DFT results

Crystal; Symmetry; Theory; Result
Ca2Pd3PtSn4; P-4m2; r²SCAN; "colour parameter L* 84; CIE 1976 a* coordinate -1; b* 19; colour coordinate C* (CIELAB) 19"
Al5BaPt3; Cmcm; r²SCAN; "mean Bader basin volume V_Bader of Ba 25.9 Å³; mean Bader basin volume V_Bader of Pt 36.0 Å³; mean Bader basin volume V_Bader of Al 7.9 Å³"
AuNbS2; P6_3/mmc; r²SCAN; bulk modulus K 115 GPa
AlS3Si; P-31m; r2SCAN+rVV10; "Pugh's ductility index (B/G) 1.78; speed of longitudinal sound waves 5.30 km s⁻¹; transverse elastic wave velocity vt 3.00 km s⁻¹; average acoustic velocity 3.34 km s⁻¹; Debye temp. 369 K; minimum lattice thermal conductivity 0.87 W/m·K"
Ag6F12Hf; R-3; HSE; maximum absolute local magnetic moment on Ag (atomic-sphere integration) 0.22 μB
AlRh6Ti3; P2_1/m; r²SCAN; "shortest Rh–Al distance 2.48 Å; shortest Ti–Rh distance 2.48 Å"
Ba4Ge2MgN6; Fddd; r²SCAN; volume 18.5 Å³ per atom
BCo3Sc; Pm-3m; r²SCAN; "principal EFG component Vzz at the Sc site 0.69 ×10²¹ V/m²; asymmetry parameter η of the Sc EFG tensor 0.00; magnitude of the Sc quadrupole coupling constant 3.65 MHz; highest Sc NQR frequency 0.782 MHz; principal EFG component Vzz at the Co site -7.33 ×10²¹ V/m²; asymmetry parameter η of the Co EFG tensor 0.12"
NiO9Sr3Tc2; P-3m1; r2SCAN+U; "mean Bader basin volume V_Bader of Sr 15.8 Å³; mean Bader basin volume V_Bader of Ni 8.1 Å³; mean Bader basin volume V_Bader of Tc 9.3 Å³; mean Bader basin volume V_Bader of O 12.1 Å³"
As4La8Se3; C2/m; r2SCAN+rVV10; "ħω_p 2.79 eV; rms band velocity at the Fermi level 4.07 ×10⁵ m/s; resistivity–mean free path product (ρλ) 29.1 ×10⁻¹⁶ Ω m²; minimum plasma energy ħω_p 2.63 eV; maximum plasma energy ħω_p 2.92 eV; resistivity scaling figure of merit ρλ for the best axis 27.7 ×10⁻¹⁶ Ω m²"
F4FeSb; C2/m; r2SCAN+U; "shortest Fe–F distance 1.90 Å; shortest Sb–F distance 2.04 Å"
Cu2GaMnTe4; I-42m; r2SCAN+rVV10; density of states at the Fermi level 0.35 per eV per atom